Simulation summary

According to SevenNet-0 (machine-learned potential), the (100) surface plane of tetragonal PdCu8 in I4/mmm, No. 139 (15.3-Å-thick slab) has a specific surface energy of 1.5 J m⁻².
At the PET-OMat-S (machine-learned potential) level, the (10-11) surface plane of trigonal Ba2SeH2 in P-3m1, No. 164 (13.9-Å-thick slab) shows a specific surface energy of 0.6 J m⁻².
At the HISS level, the (100) surface plane of tetragonal CaPdNiP2 in I-4m2, No. 119 (6.0-Å-thick slab) (remark: doubtful: it includes the strain energy of another functional's geometry) shows a specific surface energy of 1.1 J m⁻².
At the optPBE-vdW level, the (010) surface plane of orthorhombic La3ScO6 in Amm2, No. 38 (18.7-Å-thick slab) (remark: doubtful: it includes the strain energy of another functional's geometry) shows a specific surface energy of 1.6 J m⁻².
According to optB86b-vdW, the (11-20) surface plane of rhombohedral KOsF6 in R-3, No. 148 (11.3-Å-thick slab) (remark: doubtful: it includes the strain energy of another functional's geometry) has a specific surface energy of 0.2 J m⁻².
According to optB86b-vdW, the (001) surface plane of cubic BaNiSn in P2_13, No. 198 (3.4-Å-thick slab) (remark: doubtful: it includes the strain energy of another functional's geometry) has a specific surface energy of 0.9 J m⁻².
According to HSE06, the (11-20) surface plane of hexagonal CaYPt4In2 in P-6m2, No. 187 (6.8-Å-thick slab) (remark: doubtful: it includes the strain energy of another functional's geometry) has a specific surface energy of 1.1 J m⁻².
At the r2SCAN level, the (100) surface plane of orthorhombic ScPdCu in Cmcm, No. 63 (4.2-Å-thick slab) shows a specific surface energy of 1.5 J m⁻².